Calculated properties

formula, space group, system, functional, remark, result
Ge4Se3Te, "Pm, No. 6", biaxially strained by -2% in the (001) plane, DFT (LDA), -, calculated min. direct gap 0.686 eV
Nb2MgO6, "P4_2/mnm, No. 136", -, DFT (LDA), doubtful: it includes the strain energy of another functional's geometry, total-energy difference E − E(ordered P-421m) -12.38 meV per atom